Simulation summary

[r2SCAN+rVV10] short-circuited TiN(001)/wurtzite Al0.67Sc0.33N(0001)/TiN(001) capacitor, single-domain film 8 cation planes thick, atomically sharp contacts, less abundant cation ordered in zigzag chains, rock-salt TiN strained to match the film, interface at the head of the polarization vector (remark: not checked against measurements; the electrode is strained by up to 5.6%): number of contacts per unit area between film Al and electrode Ti atoms = 21.7 per nm², shortest contact distance between film Al and electrode Ti atoms = 2.81 Å, avg. contact length, film Al to electrode Ti = 3.04 Å, number of contacts per unit area between film Sc and electrode Ti atoms = 14.5 per nm², shortest contact distance between film Sc and electrode Ti atoms = 2.92 Å, avg. contact length, film Sc to electrode Ti = 3.31 Å